Calculated properties

compound & symmetry & system & experiment & method & remark & result \\
\hline
MoW₃O₁₂ & P4, no. 75 & -3% biaxial strain in the (001) plane & - & r2SCAN+rVV10 & doubtful & electron effective mass 0.30 electron masses \\
Si5C3Ge2 & Imm2 & - & - & DFT-PBE & - & formation energy 0.1 eV per atom \\
PbCd₂P₂ & P4̄m2, no. 115 & - & - & DFT-PBE & - & formation energy 0.1 eV per atom \\
LaPbBaPO₆ & F4̄3m, no. 216 & +3% biaxial strain in the (001) plane & - & CHGNet 0.3.0 (machine-learned potential) & - & volume 14 Å³ per atom \\
NbTa₅C₆ & P6̄, no. 174 & at 1.5 GPa & - & MACE-MPA-0 (machine-learned potential) & - & volume 12 Å³ per atom \\
Al₈Co₂MgCa & Cmmm, no. 65 & +2% biaxial strain in the (001) plane & - & DFT (r2SCAN) & - & computed band gap 0.0 eV \\
GeSi2P4 & P21/m & -2.4% biaxial strain in the (100) plane & - & DFT-PBEsol & - & volume 22 Å³ per atom \\
ZnCd₂Cl₆ & - & two-dimensional (2D) nanosheet, +3.6% biaxial strain in its plane & - & hybrid DFT (HSE06) & - & ionization energy 8.8 eV \\
SbNiS₃ & C2/m, no. 12 & at 4.5 GPa & - & rVV10 & - & volume 19 Å³ per atom \\
Zn₂HgCdSe₄ & P3m1, no. 156 & +3% biaxial strain in the (0001) plane, other dimensions held & - & DFT-PBEsol & - & mean distance to the nearest neighbour 2.554 Å; shortest distance from Cd to its first shell of neighbours 2.643 Å; longest distance from Cd to its first shell of neighbours 2.663 Å \\
Zn₂Hg₃MgO₆ & P3m1, no. 156 & - & - & hybrid DFT (HSE06) & - & computed band gap 0.0 eV \\
PbHfSrBaO₆ & P4₂/mmc, no. 131 & - & - & MS2 & doubtful: it includes the strain energy of another functional's geometry & formation energy -2.7 eV per atom \\
AlCuAg & Imm2, no. 44 & +1% uniaxial strain along [001] & - & DFT-PBEsol & - & density of states within about 0.2 eV of the Fermi level 0.236 states/eV per atom; mean Fermi velocity 10.81 10⁵ m/s \\
Mn₂HfSr₃O₉ & P4mm, no. 99 & -2.25% biaxial strain in the (001) plane, other dimensions held & - & hybrid DFT (HSE06) & - & largest spin moment on one atom 2.790 μB \\
monoclinic CsHSO₄ & - & -1% biaxial strain in the (100) plane & - & DFT-PBE & - & energy relative to the unstrained cell 0.436 meV/atom; mean in-plane stress, positive in tension -0.195 GPa \\
GaNaSeTe & - & two-dimensional (2D) nanosheet & - & DFT (r2SCAN) & - & density of states within about 0.2 eV of the Fermi level 1.038 states/eV per atom \\
In₃AlSbP₃ & R3m, no. 160 & - & - & PBE+D3 & - & volume 27 Å³ per atom \\
CrScO₃ & R3c, no. 161 & spins alternating (10-10) planes & - & DFT-PBE & - & computed band gap 1.4 eV \\
Al₅Nb₃ & Pmmm, no. 47 & -1.5% biaxial strain in the (001) plane & - & DFT-PBEsol & - & longest distance from Al to its first shell of neighbours 3.031 Å; strain normal to the (001) plane 1.311 % \\
FeCoNi2B2 & Fmm2 & - & - & rVV10 & - & magnetic moment 0.5 μB per atom \\
PbCsI₃ & Pm3̄m, no. 221 & at 2 GPa & PbCsI3 (cubic perovskite, Pm-3m) at ambient pressure: a = 6.289 Å & DFT-PBE & - & lattice constant a 6.164 Å; density 5.110 g/cm³; mean distance to the nearest neighbour 3.338 Å \\
NbTi₂N₃ & Pmmm, no. 47 & - & - & DFT (r2SCAN) & - & longest distance from N to its first shell of neighbours 2.177 Å \\
Al₂YbLaO₆ & P3̄m1, no. 164 & at 10 GPa & - & hybrid DFT (HSE06) & 4f levels left out & computed band gap 5.5 eV \\
ZrHfSi₂Se₈ & Pmm2, no. 25 & at 7.5 GPa & - & DFT (LDA) & - & density of states within about 0.4 eV of the Fermi level 0.284 states/eV per atom \\